[r2SCAN+rVV10] ordered ZrI1.5Cl0.5 in P2_1/m: calculated band gap Eg = 0.07 eV
[HSE06 hybrid DFT] rubidium hexafluoroarsenate in R-3m: calculated band gap Eg = 8.08 eV
[r2SCAN meta-GGA] Fe6CdGe6 in P6/mmm: calculated band gap Eg = 0.00 eV
[DD-r2SCANH with spin-orbit coupling] ordered Cs0.5K0.5CaF3 in Imm2: calculated band gap Eg = 12.13 eV